Simulation summary

Formula & Case & Method & Remark & Average initial-state O 1s core-level binding energy shift relative to the same atoms in the defect-free structure [eV] \\
\hline
amorphous form of InGaZnO4 & 13 O atoms (those within 4 Å of the defect) at an O vacancy holding one H (charge +1; as H on metal; the missing O was bonded to 3 In and 1 Zn; nearest metals In at 2.1 Å, In at 2.3 Å, In at 2.4 Å, Zn at 2.4 Å and Zn at 3.0 Å) & r²SCAN & not checked against measurements; a learned potential made the glass; without the cell's charged background, about 0.2 eV higher per unit of positive charge & 0.21 \\